Simulation summary

| Formula | Symmetry | Case | Functional | Remark | Result |
|---|---|---|---|---|---|
| NbC | P-6m2 | - | RPBE | - | mean density of states in a window of roughly ±0.2 eV centred on E_F 0.806 states/eV per atom; mean carrier speed at the Fermi energy 3.696 10⁵ m/s |
| NiPtSi | P63/mmc | - | DFT-PBE | - | formation enthalpy -0.4 eV atom⁻¹ |
| BaCuF4 | Cmc21 | under uniaxial strain of -2% in the [100] direction | DFT-r2SCAN | - | calculated electronic band gap 0.0 eV |
| CaTlGaN2 | Cm | - | DFT-PBEsol | - | V/N 15 Å³ per atom |
| In4P3Sb | R3m | - | PET-OMAD-S (machine-learned potential) | - | B_0 56 GPa |
| Hf2P | P-62m | -1.5% (0001) biaxial strain | DFT-r2SCAN | - | lattice parameter a 6.950 Å; unit-cell edge length c 3.741 Å; ρ 12.35 g/cm^3; average nearest-neighbor distance 2.666 Å; min. P–1NN distance 2.568 Å; maximum distance from P to its first-shell neighbors 2.843 Å |
| CaCo5Ni5Ta | Cmm2 | - | DFT-PBE | doubtful: it includes the strain energy of another functional's geometry | formation enthalpy 0.1 eV atom⁻¹ |
| YScO3 | Pm-3m | - | rSCAN | doubtful: it includes the strain energy of another functional's geometry | relative energy vs. the P2/m polymorph 407.2 meV per atom |
| CN5Ti6 | P2/m | sheared by +2.25% between the [010] and [100] axes | DFT (LDA) | - | mean density of states in a window of roughly ±0.4 eV centred on E_F 0.375 states/eV per atom |
| GeNi3PtSi3 | Pm | under biaxial strain of +1.5% in the (001) plane, other dimensions fixed | DFT-PBEsol | - | mean density of states in a window of roughly ±0.2 eV centred on E_F 0.288 states/eV per atom; ΔE vs. the undeformed cell 7.190 meV per atom; mean biaxial stress (tension positive) 5.741 GPa |
| L12 InPt3 | - | - | DFT (LDA) | - | mean density of states in a window of roughly ±0.2 eV centred on E_F 0.750 states/eV per atom; mean carrier speed at the Fermi energy 3.936 10⁵ m/s |
| CNZr3 | R-3 | -3% (0001) biaxial strain | DFT-r2SCAN | - | mean density of states in a window of roughly ±0.2 eV centred on E_F 0.633 states/eV per atom |
| Mg2Zn3O5 | R-3m | -1% uniaxial strain along [11-20] | DFT-PBE | - | directionally averaged hole effective mass (harmonic mean) 1.206 m₀; ΔE vs. the undeformed cell 0.738 meV per atom; σ (uniaxial, tension positive) -2.240 GPa |
| AlN4Sc3 | P21/m | -3.6% (001) biaxial strain | PET-MAD-S 1.6 (machine-learned potential) | - | ΔE vs. the undeformed cell 47.62 meV per atom; mean biaxial stress (tension positive) -21.38 GPa |
| Ti8C5 | R-3m | - | rev-vdW-DF2 | doubtful: it includes the strain energy of another functional's geometry | formation enthalpy -0.8 eV atom⁻¹ |
| YScGa4Al2N8 | I-4m2 | - | PET-OMAD-S (machine-learned potential) | - | Voigt–Reuss–Hill shear modulus 60.73 GPa; E_Hill 162.2 GPa; elastic stiffness constant C11 254.0 GPa; elastic stiffness constant C12 104.8 GPa; elastic stiffness constant C13 135.4 GPa; elastic stiffness constant C33 215.9 GPa |